First-principles data

Q: What does DFT-PBE give for N3 W2 Zr1 [I4/mmm]?
A: The volume is 10.8 Å³/atom.